crystal, case, method, remark, result
gaseous Me2SO, name: dimethyl sulfoxide, B2GP-PLYP-D3(BJ)//ωB97X-D3(BJ), -, vertical ionization potential 9.09 eV; first adiabatic ionization energy 8.75 eV
gas-phase dissociative ionization e⁻ + ZnMe(OH) → ZnMe + OH⁺ + 2 e⁻, -, B2GP-PLYP-D3(BJ)//ωB97X-D3(BJ), not checked against measurements, minimum energy thermochemically required for the reaction at 0 K 17.28 eV
gas-phase reaction GaH2(CF3) → GaH(CF3) + H, -, CCSD(T)//PBE0-D3(BJ), not checked against measurements, bond dissociation enthalpy at 298 K 342.2 kJ/mol
reaction H2* → 2 H* on Al-terminated RuAl(100) precovered with 7.4 Al per nm², 1.07 nm² of surface per periodic cell, RPBE//rev-vdW-DF2, -, "reverse reaction barrier with respect to separately adsorbed products 0.48 eV; apparent activation energy relative to the gas-phase reactant 0.83 eV; transition-state energy relative to that on the clean surface, both referenced to the gas phase -0.16 eV"
"Sb–Sb pair (neutral atoms, isolated)", "ΔE = E_pair − ΣE_atom, lowest electronic state identified", scalar-relativistic r2SCAN, not checked against measurements, interaction energy ΔE_int at 0.35 Å 9517.2 eV; interaction energy ΔE_int at 0.4 Å 6652.7 eV; interaction energy ΔE_int at 0.45 Å 4834.6 eV; interaction energy ΔE_int at 0.5 Å 3588.1 eV; interaction energy ΔE_int at 0.6 Å 2034.1 eV; interaction energy ΔE_int at 0.7 Å 1191.8 eV
clean GaN(10-10) with adsorbed SF6, molecularly adsorbed at 1.01 per nm², r2SCAN+rVV10, "at best metastable, as a reacted form is lower in r2SCAN+rVV10", "substrate deformation energy E_def,sub 0.00 eV; adsorbate contribution to the deformation energy 0.02 eV; interaction energy (E_int) of the distorted fragments, adsorbate and surface -0.37 eV; nonlocal vdW term of the adsorption energy -0.25 eV"
an O vacancy in amorphous In-Ga-Zn oxide (In:Ga:Zn = 3:1:1), "168-atom sample no. 4, Fermi level at the conduction band minimum, against ½O2", HISS, a learned potential made the glass; not checked against measurements; the highest saddle's energy is only estimated, "formation plus migration energy for long-range diffusion, from the lowest-energy site, charge state +2 4.11 eV"
one Ir atom on defective free-standing monolayer 1H-MoS2 (a single V_S in the upper face) under 4% biaxial tension, -, r2SCAN+rVV10, not checked against measurements; leaving the opening costs more, "penetration barrier from above, relative to the landing site 2.29 eV; out-of-plane diffusion barrier across the sheet from the bottom side, from the landing site 2.29 eV"
reduced-density amorphous InGaZnO4 (ρ = 5.24 g cm⁻³), "Zn atom (bonded to 4 O at 1.92 to 2.01 Å), defect-free, melt-quenched sample 8", LAK on r2SCAN geometries, such values missed their lab check; a learned potential made the glass, C_Q (e²qQ/h) of ⁶⁷Zn 18.2 MHz
pseudomorphic Ru on Ni(110), -, DFT (PBEsol), the same calculation in r2SCAN+rVV10 missed its lab check on wetting; the program warned about an electronic state, "differential formation energy per atom of monolayer 1, unstrained bulk metal reference (wetting if negative) 0.72 eV; ΔE per atom for adding monolayer 2 from unstrained bulk metal 0.45 eV; ΔE per atom for adding monolayer 3 from unstrained bulk metal 0.65 eV; formation energy of the first monolayer per unit area, from the bulk metal and the bare substrate 1.35 J m⁻²; −E_ads per atom for the first monolayer, relative to free atoms (positive = bound) 7.05 eV; energy per atom to bury the first monolayer beneath the top substrate layer -0.34 eV"
additional Sb atom in organosilicate glass (SiCOH) with a 25% fraction of CH2 bridging groups, E_F = E_g/2 above the VBM, HSE06 on r2SCAN geometries, not checked against measurements; the glass is a bond-switching model, ground-state charge state 0.00 e
a-In-Ga-O (cation ratio In:Ga = 1:1), "In atom (neighbours O at 2.03, 2.07 and 2.08 Å; nearest metal Ga at 2.93 Å; 1.49 Å from the defect) with the most spin in its sphere at an O vacancy (charge +1; the missing O was bonded to 1 In and 2 Ga; nearest metals In at 1.5 Å, Ga at 1.8 Å, Ga at 3.5 Å, Ga at 3.5 Å and In at 3.5 Å)", LAK on r2SCAN geometries, a learned potential made the glass; this form is never the stable one in HSE06, integrated s spin density within the atom's PAW sphere 0.080 electrons; p-projected spin density integrated over the atomic PAW sphere 0.097 electrons; d-orbital spin population in the atom's PAW sphere 0.008 electrons
"NH2/NH3-terminated AlN(0001), with NH2 on 3/4 and NH3 on 1/4 of the topmost Al atoms", "reaction N-H* + Ru(EtCp)(dmpd) → N-Ru(dmpd)* + EtCpH (Ru(EtCp)(dmpd) = (2,4-dimethylpentadienyl)(ethylcyclopentadienyl)ruthenium), cell footprint 1.00 nm²", ωB97M-V//r2SCAN+rVV10, r2SCAN+rVV10 missed its lab check on barriers; crowded by its periodic images; the polar slab has an unscreened field, E_a from the adsorbed state 3.64 eV; energy of the transition state with respect to the separated reactants 2.71 eV
"germanium (100) surface, 2×1 dimer reconstruction, with one hydrogen atom on each dimer atom", "reaction SnCl4 → SnCl3* + Cl*, cell footprint 1.28 nm²", r2SCAN+rVV10, -, Sn–Ge separation at the saddle point for the bond that forms 2.77 angstrom; Cl–Ge separation at the saddle point for the bond that forms 3.32 angstrom; d_TS(Sn–Cl) of the bond cleaved in the reaction 2.48 angstrom; lower bound on the imaginary frequency of the transition state 134 cm-1
"stepped 4H-SiC(0001) surface with bilayer steps, H-terminated except at the reaction site", "reaction F* + H* → HF(g) (recombinative desorption) at an atom of a step's edge and a top atom bonded to it (C-F and Si-H), cell cross-section 2.62 nm² parallel to the surface", transition-state theory on HSE06-D3(BJ)//r2SCAN+rVV10, r2SCAN+rVV10 missed its lab check on barriers, "decadic logarithm of the kinetic constant for passing over the barrier, k in s⁻¹, at 1100 °C 1.8; decadic logarithm of the kinetic constant for passing over the barrier, k in s⁻¹, at 1350 °C 3.7; decadic logarithm of the kinetic constant for passing over the barrier, k in s⁻¹, at 1600 °C 5.1"
N impurity at the Σ9 (221)[1-10] symmetric tilt grain boundary in body-centered cubic Mo, area per solute atom of 0.89 nm², DFT (PBEsol), only its sign in r2SCAN was checked against measurements, "change in Griffith work of interfacial separation per solute atom (Rice-Wang, negative if embrittling), solute kept at the site where cleavage finds it 0.03 eV"